First-principles data

Calculations on an O atom (bonded to 2 Si at 1.64 to 1.65 Å with an angle of 163°; 3.8 Å from the defect's centre; 2.4 Å into the amorphous SiO2 from the other interface) at interstitial H (charge +1; 5.4 Å into the amorphous SiO2 from the interface) in a stack of SiO2 on Si(001) (model 2) with PBEsol ΔSCF on HSE06 geometries (remark: atoms' shifts narrowly missed their lab check; one small model of the interface) yield a defect-induced shift in the O 1s binding energy of the same atom of 0.59 eV, an O 1s core-level shift in the initial-state approximation, with respect to the same atom in the absence of the defect of 0.61 eV and an O 1s chemical shift due to final-state effects, relative to the same atom in the defect-free system of -0.02 eV.
With HSE06 ΔSCF, we obtain for an O atom (bonded to 2 Si at 1.66 Å with an angle of 165°; 3.2 Å from the defect's centre; 2.8 Å into the amorphous SiO2 from the SiO2/HfO2 interface nearest the channel's lower face) at a Si dangling bond (backed by two Ge and one Si) with added F (charge 0; at the Si0.75Ge0.25/SiO2 interface at the channel's lower face) in a stack of HfO2/SiO2 on strained Si0.75Ge0.25(001) with the in-plane lattice constant of Si (remark: atoms' shifts narrowly missed their lab check; one small model of the interface; the alloy is an ordered stand-in) an O 1s binding energy shift with respect to the average peak position within the amorphous SiO2 on top of the channel without the defect of 0.46 eV.
With r2SCAN ΔSCF on HSE06 geometries, we obtain for an O atom (bonded to 4 Hf at 2.11 to 2.36 Å; 2.3 Å from the defect's centre; 5.2 Å into the monoclinic HfO2 from the interface) at an O vacancy (charge +1; spin moment 1 μB; 5.9 Å into the monoclinic HfO2 from the interface) in a stack of m-phase HfO2(001) on an amorphous SiO2 layer (remark: atoms' shifts narrowly missed their lab check; one small model of the interface; the mean of any spin-split line) an EB(O 1s) − mean EB(O 1s, interior of defect-free monoclinic HfO2) of 0.78 eV.
With HSE06 ΔSCF, we obtain for an O atom (bonded to 4 Hf at 2.11 to 2.83 Å; 4.6 Å from the defect's centre; 5.9 Å into the amorphous HfO2 from the interface) at an O vacancy (charge +2; 5.1 Å into the amorphous HfO2 from the interface) in a stack of amorphous HfO2 on amorphous Al2O3 (remark: atoms' shifts narrowly missed their lab check; one small model of the interface; includes a wider rearrangement of the stack) a defect-induced shift in the O 1s binding energy of the same atom of 0.37 eV.
Calculations on an O atom (neighbours Zn at 2.01 Å (which has 4 O), Zn at 2.01 Å (4 O), Zn at 2.04 Å (4 O), In at 2.21 Å (6 O)) in In-Zn-O in the amorphous phase (In:Zn at. ratio 1:2) (defect-free quenched configuration #7) with HSE06 ΔSCF on r2SCAN geometries (remark: not checked against measurements; a learned potential made the glass) yield a core-electron binding energy shift ΔCEBE of O 1s from the O mean in the defect-free film of 0.21 eV.
With HSE06 ΔSCF on r2SCAN geometries, we obtain for an O atom (neighbours Ga at 1.82 Å (which has 4 O), Ga at 1.82 Å (4 O), Zn at 2.39 Å (5 O); 2.96 Å from the defect) at interstitial H (charge -1; as H on metal; nearest metals Ga at 1.5 Å, Ga at 2.5 Å, Ga at 2.8 Å, Ga at 3.0 Å and Ga at 3.1 Å) in Ga-Zn-O in the amorphous phase (Ga:Zn at. ratio 2:1) (remark: not checked against measurements; a learned potential made the glass; usually not the lowest form at this charge; without the cell's charged background, about 0.2 eV higher per unit of positive charge) a core-electron binding energy shift ΔCEBE of O 1s from the O mean in the defect-free film of -0.65 eV.
Calculations on an O atom (bonded to 2 O) of intact adsorbed O3 on clean Si0.5Ge0.5(100)-p(2×2) with buckled dimers (adsorbed at a surface density of 0.82 × 10¹⁴ per cm²) with HSE06 ΔSCF on r2SCAN+rVV10 geometries (remark: not checked against measurements; one random arrangement of the alloy; at best metastable, as a reacted form is lower; less sure, as electrons probably drifted into a level that the hole pulls down) yield an O 1s BE shift relative to gas-phase O3, O bonded to 2 O of -9.46 eV.
With r2SCAN ΔSCF, we obtain for the O atom (of those within 4 Å) whose 1s level changes most at an O vacancy (charge +2) in a-InGaZnO (In:Ga:Zn = 1:3:2) (remark: not checked against measurements; a learned potential made the glass; without the cell's charged background, about 0.2 eV higher per unit of positive charge; some sites include a lasting rearrangement of the glass) an O 1s XPS binding-energy shift from the element's average in the defect-free film (mean over the 6 sites with a bonding environment of 1 In, 2 Ga and 1 Zn) of 0.62 eV, an O 1s XPS binding-energy shift from the element's average in the defect-free film (mean over the 3 sites with a bonding environment of 1 In, 1 Ga and 1 Zn) of -0.07 eV and an O 1s XPS binding-energy shift from the element's average in the defect-free film (mean over the 3 sites with a bonding environment of 1 In, 1 Ga and 2 Zn) of 0.59 eV.
With r2SCAN ΔSCF, we obtain for an O atom (neighbours Ga at 1.81 Å (which has 4 O), Zn at 1.97 Å (5 O), In at 2.12 Å (4 O); 3.86 Å from the defect) at interstitial H (charge -1; as H on metal; nearest metals In at 1.8 Å, In at 2.2 Å, Zn at 2.4 Å, Ga at 3.1 Å and Ga at 3.3 Å) in InGaZnO4 in the amorphous phase (remark: not checked against measurements; a learned potential made the glass; usually not the lowest form at this charge; includes a lasting rearrangement of the glass; without the cell's charged background, about 0.2 eV higher per unit of positive charge) a core-electron binding energy shift ΔCEBE of O 1s from the O mean in the defect-free film of -0.13 eV.
Calculations on an O atom (bonded to 1 N at 1.26 Å and 1 Zn at 2.10 Å with an angle of 108°; bonded to the added N; 1.7 Å into the amorphous InGaZnO4 from the interface) at an O vacancy with added N (charge +5; 0.9 Å into the amorphous InGaZnO4 from the interface) in a stack of amorphous SiO2 on amorphous InGaZnO4 with HSE06 ΔSCF (remark: atoms' shifts narrowly missed their lab check; one small model of the interface; includes a wider rearrangement of the stack; an unsure alignment; atoms move off their sites) yield an oxygen 1s binding energy minus its average over the interior of the amorphous InGaZnO4 lacking the defect of 3.22 eV.
Calculations on an O atom (bonded to 3 Si at 1.78 to 1.92 Å; 4.4 Å from the defect's centre; 1.7 Å into the amorphous SiO2 from the interface) at an O vacancy (charge +2; 5.2 Å into the amorphous SiO2 from the interface) in a stack of SiO2/Si3N4 stack with HSE06 ΔSCF (remark: atoms' shifts narrowly missed their lab check; one small model of the interface; not converged with the cell's size) yield an oxygen 1s binding energy minus its average over the interior of the amorphous SiO2 lacking the defect of 2.64 eV.
With HSE06 ΔSCF on r2SCAN geometries, we obtain for the Ge_{Zr}–Ge_{Zr} pair in monoclinic zirconium oxide in P21/c, #14 (charge 0, atom: O with 1 Ge at 1.88 Å and 2 Zr at 2.20 to 2.22 Å, 1.9 Å from the defect) (remark: such values missed their lab check) an O 1s XPS chemical shift vs. the equivalent site in the defect-free crystal of -0.12 eV and an O 1s binding energy minus its site-averaged value in the defect-free lattice of 0.13 eV.
With HSE06 ΔSCF, we obtain for an O atom (bonded to 2 Si at 1.62 Å with an angle of 124°; 3.3 Å from the defect's centre; 2.2 Å into the amorphous SiO2 from the interface) at a Ge dangling bond (backed by two Si and one Ge) with added F (charge 0; 0.6 Å into the Si0.25Ge0.75 from the interface) in a stack of SiO2 on the (001) surface of relaxed Si0.25Ge0.75 (remark: atoms' shifts narrowly missed their lab check; one small model of the interface; the alloy is an ordered stand-in) a defect-induced shift in the O 1s binding energy of the same atom of -0.22 eV.
With PBEsol ΔSCF on r2SCAN geometries, we obtain for Sc_{Ti} in rutile titania in P42/mnm, #136 (charge -1, atom: O with 2 Ti at 1.90 to 1.91 Å and 1 Sc at 2.07 Å, 2.1 Å from the defect) (remark: such values missed their lab check) an O 1s core-level shift (CLS) referenced to the ideal bulk crystal of -0.11 eV.
With r2SCAN ΔSCF on r2SCAN+rVV10 geometries, we obtain for an O atom (in C3H7O2V; bonded to V) of the adsorbed product of the step O-H* + O-VO(OiPr)2* → (O)2VO(OiPr)* + iPrOH (earlier: VO(OiPr)3 binds at O-H and loses OiPr as iPrOH) on a-SiO2 (4.1 OH/nm²) (adsorbed at a surface density of 0.69 × 10¹⁴ per cm²) (remark: not checked against measurements; one small patch, and a learned potential made the glass; the surface is metastable, as it has a lower form; the product may have lower forms) a core-level O 1s binding-energy shift (relative to O bonded to V in gaseous VO(OiPr)3) of 0.81 eV, an initial-state part of the O 1s shift (relative to O bonded to V in gaseous VO(OiPr)3) of 1.34 eV and a final-state (screening) part of the O 1s shift (relative to O bonded to V in gaseous VO(OiPr)3) of -0.53 eV.
With PBEsol ΔSCF on r2SCAN+rVV10 geometries, we obtain for an O atom (in CHO2; bonded to C, and to Hf of the surface; one of 2 alike) of reacted HCOOH (split into CHO2 (on Hf) and H (on O)) on amorphous HfO2 with 6.7 F per nm² (coverage 0.84 per nm²) (remark: not checked against measurements; one small patch, and a learned potential made the glass; the surface is metastable, as it has a lower form; other products may be lower) an O 1s binding energy minus that of O bonded to C in gaseous HCOOH of -1.46 eV.